First-principles data

| compound | symmetry | case | theory | remark | result |
|---|---|---|---|---|---|
| zinc-blende GaAs | - | hydrogen–gallium complex (H_i–Ga_As), defect charge of -1 | r²SCAN | such values missed their lab check, which had only other elements; one k-point can split like atoms by about 0.3 eV | initial-state Ga 2p binding-energy shift from the perfect crystal (one atom 0.8 Å from the defect's centre) -1.87 eV; initial-state Ga 2p binding-energy shift from the perfect crystal (one atom 2.3 Å from the defect's centre) -0.39 eV; initial-state Ga 2p binding-energy shift from the perfect crystal (one atom 2.4 Å from the defect's centre) -0.93 eV; initial-state Ga 2p binding-energy shift from the perfect crystal (mean over 2 atoms 2.8 Å from the defect's centre) -0.91 eV; initial-state Ga 2p binding-energy shift from the perfect crystal (mean over 2 atoms 4.2 Å from the defect's centre) -0.15 eV |
| wurtzite GaN | P63mc | F on N's site next to Mg on Ga's site, charge -1 | r²SCAN | such values missed their lab check, which had only other elements | initial-state Ga 2p binding-energy shift from the perfect crystal (one atom 2.3 Å from the defect's centre) -0.18 eV; initial-state Ga 2p binding-energy shift from the perfect crystal (one atom 2.5 Å from the defect's centre, the lower in value of 2 sorts there) -0.57 eV; initial-state Ga 2p binding-energy shift from the perfect crystal (one atom 2.5 Å from the defect's centre, the higher in value of 2 sorts there) 0.17 eV; initial-state Ga 2p binding-energy shift from the perfect crystal (one atom 3.1 Å from the defect's centre) -0.45 eV; initial-state Ga 2p binding-energy shift from the perfect crystal (one atom 3.2 Å from the defect's centre) -0.50 eV; initial-state Ga 2p binding-energy shift from the perfect crystal (one atom 3.4 Å from the defect's centre) -0.53 eV |